Calculated properties

formula & space group & system & theory & remark & result \\
\hline
As2 Ca1 S4 & P1, no. 1 & - & r²SCAN and r²SCAN+rVV10 & signs depend on the cell's orientation & linear electro-optic coefficient r$_{11}$ 22.5 pm/V; linear electro-optic coefficient r$_{33}$ -13.8 pm/V; linear electro-optic coefficient r$_{13}$ 8.85 pm/V; linear electro-optic coefficient r$_{31}$ -7.96 pm/V; linear electro-optic coefficient r$_{23}$ -5.88 pm/V; linear electro-optic coefficient r$_{22}$ 5.28 pm/V \\
Mg4 O5 Zn1 & C2/m, no. 12 & - & HSE06 & - & high-frequency dielectric constant ε$_∞$ 3.22; refraction index 1.79; birefringence 0.004; reflectivity below the band gap 0.081; electronic polarizability α$_e$ 9.51 Å³ per formula unit \\
Na5Gd4Si4O16F & I-4 & - & r2SCAN & - & average second-order on-site IFC of Na atoms 41 N/m; average second-order on-site IFC of Gd atoms 246 N/m; average second-order on-site IFC of Si atoms 751 N/m; average second-order on-site IFC of O atoms 270 N/m; average second-order on-site IFC of F atoms 81 N/m \\
O6 Se1 Sr1 V1 & P$\bar{3}$1c, no. 163 & calculated at 600 K & r2SCAN & - & phonon frequency below which 50% of the heat is carried for a grain size of 100 nm 70 1/cm; phonon frequency below which 90% of the heat is carried for a grain size of 100 nm 206 1/cm \\